Task: estimate the DFT-r2SCAN result for Ba on Hf's site next to N on O's site in monoclinic HfO2 (P21/c) (charge -1, on the O site with 3 Hf at 2.04 to 2.14 Å, atom: Hf with 6 O at 1.99 to 2.79 Å and 1 N at 2.06 Å, 2.1 Å from the defect).
Answer: ground-state Bader charge of Hf 2.55 e and change in Hf Bader charge relative to the perfect crystal -0.10 e